r²SCAN+rVV10 predicts that a slab model of the monoclinic ZrO2 (110) surface (P21/c, free-standing, 8 cation layers) (1 NH3 adsorbed on each surface per 39 Å² cell) (remark: not checked against measurements) has an effective co-ordination number of cation layer 1, counting inwards from each face and averaging the two of 5.7, an effective co-ordination number of cation layer 2, counting inwards from each face and averaging the two of 6.5, an effective co-ordination number of cation layer 3, counting inwards from each face and averaging the two of 6.7 and an effective co-ordination number of cation layer 4, counting inwards from each face and averaging the two of 6.7.

r²SCAN+rVV10 gives a slab model of the orthorhombic Pca21 Hf0.5Zr0.5O2 (110) surface (free-standing, 8 cation layers) (polar axis: c, ordering: alternate Hf and Zr planes, adsorbate loading per face: 5 H2O per 37 Å²) (remark: not checked against measurements) an effective co-ordination number of cation layer 1, counting inwards from each face and averaging the two of 6.8, an effective co-ordination number of cation layer 2, counting inwards from each face and averaging the two of 6.5, an effective co-ordination number of cation layer 3, counting inwards from each face and averaging the two of 6.8 and an effective co-ordination number of cation layer 4, counting inwards from each face and averaging the two of 6.7.